Crystal & Space group & Theory & Remark & Cell volume per atom [Å^3/atom] \\
\hline
BiMg$_2$N & R$\bar{3}$m & DFT (PBEsol) & - & 17.4 \\
triclinic H2AlCl5 & P1, #1 & MACE-MPA-0+D3(BJ) (machine-learned potential) & doubtful: it relaxed to a cell whose proportions differ from the given one's by over 8% & 24.5 \\
Sn$_4$Ni$_4$Cu$_6$AgIn & C2/m & DFT (r2SCAN) & - & 14.7 \\
Al$_3$NbTi$_2$ & P$\bar{3}$m1 & DFT (r2SCAN) & - & 16.3 \\
Na$_2$H$_2$Cl$_3$F & Pm & DFT (PBEsol) & - & 18.7 \\
MgCaP$_2$TeSe$_5$ & P1 & r2SCAN+D3(BJ) & - & 26.4 \\
GaAl$_5$AuLa & P4mm & DFT (PBEsol) & - & 19.6 \\
In$_3$N$_2$P & Imm2 & MACE-MPA-0 (machine-learned potential) & - & 18.7 \\